DFT results

Calculations on P on Al's site in alpha-Al2O3 [R-3c] (charge -1, spin 1/2, about C3 symmetry, nucleus: O with 3 Al at 1.84 to 1.94 Å and 1 P at 1.88 Å, 1.88 Å from the atom with the most spin, mean of 3 alike) with r2SCAN on HSE06 geometries yield an eQV_zz/h at the ¹⁷O nucleus of 1.95 MHz and a net spin within the atom's Voronoi cell of 0.042 electrons. With PBEsol ΔSCF on r2SCAN geometries, we obtain for a chlorine–bismuth defect pair (Cl_{i}–Bi_{Si}) in c-Si (charge 0, atom: Cl with 1 Si at 2.09 Å and 1 Bi at 2.71 Å, part of the defect) (remark: such values missed their lab check, which had only other elements; one k-point can split like atoms by about 0.3 eV) a Cl 2p XPS chemical shift vs. interstitial Cl (q = +1) of -1.35 eV. Calculations on *SiClI2 → *SiClI + *I on TaSi2(10-12) (Si-terminated) with harmonic transition-state theory on RPBE//rev-vdW-DF2 yield a base-10 logarithm of the forward reaction rate constant in s⁻¹ at 200 °C of 11.4, a base-10 logarithm of the forward reaction rate constant in s⁻¹ at 300 °C of 11.6 and a base-10 logarithm of the forward reaction rate constant in s⁻¹ at 400 °C of 11.8. With scalar-relativistic LDA, we obtain for a pair of neutral Ru and Ba atoms in vacuum (lowest electronic state found, head-on collision, by centre-of-mass energy) (remark: not checked against measurements) a r_min(E = 1000 eV) of 0.715 Å and a r_min(E = 3000 eV) of 0.518 Å. Calculations on a pair of neutral Be and Ti atoms in vacuum (lowest electronic state found, head-on collision, by centre-of-mass energy) with scalar-relativistic LDA (remark: not checked against measurements) yield a r_min(E = 1 eV) of 1.579 Å, a r_min(E = 3 eV) of 1.371 Å, a r_min(E = 10 eV) of 1.103 Å, a r_min(E = 30 eV) of 0.898 Å, a r_min(E = 100 eV) of 0.671 Å and a r_min(E = 300 eV) of 0.4574 Å. Calculations on the N-for-O substitution in amorphous In-Ga oxide with 1 In to every 5 Ga (at an O site originally bonded to Ga at 1.91 Å, Ga at 2.06 Å, Ga at 2.07 Å, In at 2.33 Å, Fermi level at the conduction band minimum, against ½N2 and ½O2) with DD-PBE0 (remark: a learned potential made the glass; not checked against measurements, and a related check on crystals missed; a single hole may be bound too weakly; one site in one model) yield an E_f (q = 0) of 4.97 eV. With HSE06 ΔSCF on r2SCAN+rVV10 geometries, we obtain for a Si atom (in C3H9Si; bonded to 3 C, and to O of the surface) of reacted SiMe3Cl (split into C3H9Si (on O) and Cl (on In)) on amorphous InGaZnO4 with 6.9 OH per nm² (coverage 0.86 per nm²) (remark: its lab check passed, but had no case like this; one small patch, and a learned potential made the glass; the surface is metastable, as it has a lower form; other products may be lower) a binding energy E_b of the silicon 2p3/2 level with respect to the vacuum level of the surface without adsorbates (calibrated to one measured line) of 106.21 eV. Calculations on a hydrogen–boron defect pair (H_{i}–B_{Mg}) in Mg1 O1 [Fm-3m, cubic] (charge 0, atom: O with 1 B at 1.56 Å and 5 Mg at 2.07 to 2.32 Å, 1.6 Å from the defect) with HSE06 ΔSCF on r2SCAN geometries (remark: such values missed their lab check) yield an O 1s core-level binding energy shift from the defect-free crystal of 1.02 eV. Calculations on tungsten-site silver (Ag_{W}) in 2H-WS2 with r2SCAN+rVV10 with HSE06 band edges (remark: less sure for a partly filled d or f shell; a lower state may be missing) yield a (2-/-) double acceptor level above the valence band of 1.20 eV and a (2-/-) double acceptor level below the conduction band of 0.38 eV. With transition-state theory on RPBE with r2SCAN+rVV10's prefactor, we obtain for a single Ir adatom at an Zn-substituted A-type step of Ir(111), with every second edge atom replaced by Zn (remark: the same calculation in r2SCAN+rVV10 missed its lab check on barriers; the adatom is metastable, as it's lower once it enters or rearranges the surface; the added element's arrangement is assumed; the prefactor is assumed, and may be tenfold off) an interlayer mass-transport rate per path, exchange mechanism, downward, at 25 °C of 4.9e+10 s⁻¹ and an interlayer mass-transport rate per path, exchange mechanism, downward, at 100 °C of 1.1e+11 s⁻¹. Calculations on a Zn atom (bonded to 4 O at 1.94 to 2.02 Å) in a-InGaZnO (In:Ga:Zn = 2:1:1) (defect-free, quenched sample 6) with HSE06 on r2SCAN geometries (remark: such values missed their lab check; a learned potential made the glass) yield a ⁶⁷Zn quadrupole coupling C_Q (eQV_zz/h) of -16.1 MHz. Calculations on silver at an interstitial site (Ag_{i}) in alpha-GaN with HSE06 + a hydrogenic model with r2SCAN's band mass (remark: a lower state may be missing; less sure for a partly filled d or f shell; the host's gap may be too narrow; this method missed its lab check) yield a (0/+) donor level above the valence band of 3.19 eV and a (0/+) donor level below the conduction band of 0.03 eV. With ωB97X-D3(BJ), we obtain for gaseous TeH(vinyl)⁻ (doublet, anion of: hydrido(vinyl)tellurium) (remark: the ion is at best metastable) a ZPE correction of 1.183 eV, an ω_min (harmonic) of 150 cm^-1 and a harmonic wavenumber of the highest-frequency mode of 3161 cm^-1. Calculations on the gas-phase dissociative ionization e⁻ + POF2 → POF + F⁺ + 2 e⁻ with PBE0-D3(BJ)//ωB97X-D3(BJ) (remark: not checked against measurements) yield a minimum energy thermochemically required for the reaction at 0 K of 20.75 eV. With LAK on r2SCAN geometries, we obtain for a Ga atom (neighbours O at 1.95, 1.97, 1.97, 1.98, 2.02 and 2.07 Å; nearest metal Ga at 2.84 Å; 3.64 Å from the defect) at an O vacancy (charge +2; the missing O was bonded to 1 In and 2 Ga; nearest metals In at 2.1 Å, Ga at 2.3 Å, Ga at 2.5 Å, Ga at 2.6 Å and Ga at 3.5 Å) in a-InGaZnO (In:Ga:Zn = 2:3:1) (remark: such values missed their lab check; a learned potential made the glass; the sign means little, as η is near 1) a gallium-71 quadrupolar coupling C_Q of -6.2 MHz and a η_Q of 0.85. With r2SCAN+rVV10, we obtain for an isolated slab with 8 metal-atom layers built from bulk ferroelectric Pca21 HfO2 in the (011) orientation (polar axis c, with 1 × (O replaced by N on the positive face and H⁺ added on the negative face) per 37 Å² cell) (remark: not checked against measurements) an average cation Bader charge in cation layer 1 (counted from the positive polar surface) of 2.52 e, an average cation Bader charge in cation layer 2 (counted from the positive polar surface) of 2.61 e, an average cation Bader charge in cation layer 3 (counted from the positive polar surface) of 2.64 e, an average cation Bader charge in cation layer 4 (counted from the positive polar surface) of 2.65 e, an average cation Bader charge in cation layer 5 (counted from the positive polar surface) of 2.66 e and an average cation Bader charge in cation layer 6 (counted from the positive polar surface) of 2.66 e. With r2SCAN + Boltzmann transport with a constant mean free path, we obtain for TiNiSi-type LaPtSn (r2SCAN structure, axes b < a < c) (remark: this method missed its lab check; the mean Hall coefficient's sign depends on the scattering that is assumed; the bands' parts of the mean Hall coefficient nearly cancel, so unequal scattering could change even its sign; so anisotropic that a polycrystal's value can lie far from the mean) an ordinary Hall effect (OHE) coefficient in a weak a-axis magnetic field at 295 K (negative for electrons) of 4.39 ×10⁻¹⁰ m³/C, an ordinary low-field Hall coefficient R_H for B ∥ b at 295 K (negative for electrons) of -8.93 ×10⁻¹⁰ m³/C, an ordinary Hall resistivity per unit field ρ_H/B at 295 K for weak B along c (negative for electron-like conduction) of 4.00 ×10⁻¹⁰ m³/C and a directionally averaged low-field Hall coefficient R_0 at T = 295 K of -0.180 ×10⁻¹⁰ m³/C. Calculations on the band of the skeletal bend at N bonded to two C and Hf (mixed with the skeletal bend at Hf bonded to Ge and three N; torsion of CH3 bonded to N; one mode per cell) at the reacting site after the step Ge-H* + Hf(NMe2)4 → Ge-Hf(NMe2)3* + HNMe2 on H-terminated Ge(100)-(2×1) (one H per dimer atom) (1.3 nm² cell) with rev-vdW-DF2 (remark: the product may have lower forms) yield an ω_harm of 289 cm^-1. Calculations on oxygen at an interstitial site (O_{i}) in Al3 N4 Y1 [Cm, monoclinic] (an ordered alloy) with DD-RSH-CAM (remark: a lower state may be missing; a further charge may be stable; this method missed its lab check) yield a max. stable charge state q of 0.00 e and a minimum stable charge q_min of -2 e. With binary-encounter-Bethe (BEB) theory on Hartree-Fock orbitals with an ωB97M-V threshold, we obtain for gaseous Rh(NO) (name: nitrosylrhodium) (remark: not checked against measurements; its ionization threshold is unsure; Hartree-Fock's electronic state may differ from DFT's) a 8 eV total electron ionisation (EI) cross-section of 0.000226 Å², a 10 eV total electron ionisation (EI) cross-section of 0.301 Å², a 12 eV total electron ionisation (EI) cross-section of 1.14 Å², a 15 eV total electron ionisation (EI) cross-section of 2.38 Å², a 20 eV total electron ionisation (EI) cross-section of 4.07 Å² and a 30 eV total electron ionisation (EI) cross-section of 6.55 Å². Calculations on the gas-phase reaction HfCp2Cl2 + C6H5OH → Hf(OC6H5)CpCl2 + CpH (second reactant: a molecular model of a phenolic hydroxyl; surface modeled: an oxidised carbon mask, or a resist) with ωB97M-V//ωB97X-D3(BJ) (remark: not checked against measurements) yield a Δ_rH(298 K) of -3.1 kJ/mol, a Gibbs free energy change for the reaction at 100 °C and 1 bar of -7.6 kJ/mol, a Gibbs free energy change for the reaction at 200 °C and 1 bar of -7.6 kJ/mol, a Gibbs free energy change for the reaction at 300 °C and 1 bar of -7.3 kJ/mol and a Gibbs free energy change for the reaction at 400 °C and 1 bar of -6.8 kJ/mol. With B2GP-PLYP-D3(BJ)//ωB97X-D3(BJ), we obtain for gaseous AlCl(NMe2)2 (name: chlorobis(dimethylamido)aluminium) a vertical ionization energy of 8.11 eV. Calculations on polar orthorhombic (Pca21) Hf0.5Zr0.5O2 with Ce on 9.38% of the cation sites (stress-free, one quasi-random Zr15Hf14Ce3O64 cell, uniform polarization reversal with oxygen crossing the cation planes, through Pbcm) with r2SCAN+rVV10 (remark: not checked against measurements) yield a ferroelectric switching barrier of 144.7 meV per formula unit, a total energy change on polarization reversal with the dopant configuration frozen of 0.0 meV per formula unit and a spontaneous polarisation along c, taken as half the switched charge of 69.8 μC/cm². With transition-state theory on optB88-vdW//r2SCAN+rVV10, we obtain for H2 adsorbed on clean NiSi(010) facet (space group No. 62 in the Pnma setting, shortest lattice vector b) (1.13 nm² cell, gas at 10 Pa) (remark: not checked against measurements; the slab has a lower form) a log10 of the equilibrium fractional coverage by the intact molecule at 250 °C, ignoring reactions of -9.6. With r2SCAN+rVV10, we obtain for P21/c HfO2 co-doped with 6.25% Y and 3.12% Si on the cation sublattice, charge-compensated by vacancies on 1.56% of O sites (stress-free, one quasi-random Hf29Y2SiO63 cell) (remark: not checked against measurements) a relative energy (polar Pca2_1 phase = 0) of -31.5 meV per formula unit. With PBE0-D3(BJ)//ωB97X-D3(BJ), we obtain for the gas-phase dissociative electron attachment e⁻ + Mg(OEt)2 → Mg(OEt)⁻ + OEt (remark: not checked against measurements; a structure keeps a stray imaginary mode) a minimum energy thermochemically required for the reaction at 0 K of 2.53 eV. With r2SCAN, we obtain for an In atom (neighbours O at 2.05, 2.14, 2.26 and 2.33 Å; nearest metal Zn at 2.76 Å; 2.83 Å from the defect) with the most spin in its sphere at an O vacancy holding one H (charge 0; as H on metal; the missing O was bonded to 3 In and 1 Zn; nearest metals Zn at 1.9 Å, In at 2.5 Å, Zn at 2.6 Å, In at 2.6 Å and In at 2.8 Å) in amorphous In-Ga-Zn oxide (In:Ga:Zn = 5:1:6) (remark: a learned potential made the glass; the structure isn't a minimum in HSE06; it may ionize in a larger cell; this form is never the stable one in HSE06) a l = 0 component of the spin population in the atom's PAW augmentation sphere of 0.089 electrons, a spin-up minus spin-down p occupancy of the atom's PAW sphere of 0.036 electrons and an atomic d spin population ρ_d within the PAW radius of 0.005 electrons. With PBE0-D3(BJ)//ωB97X-D3(BJ), we obtain for dissociative electron attachment to gas-phase ZrHCl yielding ZrCl⁻ + H (remark: not checked against measurements) a minimum energy thermochemically required for the reaction at 0 K of 2.01 eV. With r2SCAN+rVV10, we obtain for Ca/Ta co-doped zinc-blende AlN (8.33% Ca and 4.17% Ta, as fractions of cation sites) (stress-free, one quasi-random Al42Ca4Ta2N48 cell) (remark: not checked against measurements) a cell parameter a of 4.456 Å. With ωB97M-V/SMD//B3LYP-D4, we obtain for the H3PO4-promoted aqueous-phase hydrolysis of the Ge-Si linkage in the Ge(SiH3)(OH)2-SiH3 cluster representing SiGe (3 further explicit waters, etchant at 1 mol/L, direct path with no adduct) (remark: this method missed its lab check) a ΔE_el(separated reactants → reactant complex) of -53.6 kJ/mol, an electronic energy of the first transition state relative to the separated reactants (Ge-O forms, Ge-Si breaks and H transfer) of 105.6 kJ/mol, a ΔE_el(INT, bond cleaved, new group on the central atom) vs. separated reactants of 103.7 kJ/mol, an electronic energy of TS2 (H transfer) relative to the separated reactants of 123.7 kJ/mol and a ΔE_elec of the product complex vs. separated reactants of -65.4 kJ/mol. Calculations on gaseous [ZnBr2]2 (name: zinc dibromide dimer) with ωB97M-V without VV10//ωB97X-D3(BJ) (remark: not checked against measurements) yield an orientationally averaged static electronic polarizability of 20.0 Å^3. Calculations on interstitial Au in Si2ON2 [Cmc21] with r2SCAN yield a Bader charge on Au for defect charge state q = +2 of 0.68 e, a Bader charge on Au for defect charge state q = +1 of 0.42 e, a Bader charge on Au for defect charge state q = 0 of -0.12 e and a Bader charge on Au for defect charge state q = -1 of -0.75 e.